| crystal | space group | functional | result |
|---|---|---|---|
| KH3Se2O8 | P21/c, monoclinic | r2SCAN meta-GGA | electrons per atom (filled shells, O 2p) 4.9; band centre from the valence band top (filled shells, O 2p) -2.24 eV |
| poitevinite (CuSO4·H2O) | - | r2SCAN meta-GGA | net moment 0.00 μB per atom |
| K2Cu(CO3)2 | Fdd2, orthorhombic | r2SCAN meta-GGA | electron mass (along a) 11 m_e; electron mass (along b) 13 m_e; electron mass (along c) 33 m_e |
| BaCu(CO3)F2 | Pbcm | r2SCAN meta-GGA | field gradient Vzz (Ba) -1.05 ×10²¹ V/m²; field gradient's asymmetry (Ba) 0.33; quadrupole coupling size (Ba) 5.98 MHz; highest NQR line (Ba) 3.04 MHz; field gradient Vzz (Cu) -15.3 ×10²¹ V/m²; field gradient's asymmetry (Cu) 0.11 |